Calculated properties

* amorphous Si₃N₄–Ga₀.₇₅Al₀.₂₅N(0001) interface: r2SCAN with HSE06 band edges (remark: doubtful; this method missed its lab check) photoemission threshold 4.88 eV
* amorphous SiO₂–GaN(0001̄) interface: r2SCAN with HSE06 band edges (remark: a learned potential made the glass; doubtful; this method missed its lab check) photoemission threshold 4.95 eV
* epitaxial SrF₂–Si(111) interface: r2SCAN with dielectric-dependent hybrid r2SCAN band edges (remark: doubtful; this method failed its lab check) photoemission threshold 3.11 eV
* SiO₂–Si(110) interface, graded model: r2SCAN with dielectric-dependent hybrid r2SCAN band edges (remark: a learned potential made the glass; doubtful; this method missed its lab check) photoemission threshold 4.18 eV